| Compound | Space group | Functional | Cell volume per atom [A^3/atom] |
|---|---|---|---|
| TaW2N | No. 129 | DFT-r2SCAN | 13.3 |
| V2Mn5Co2Ga3 | I-4m2 | DFT-r2SCAN | 12.9 |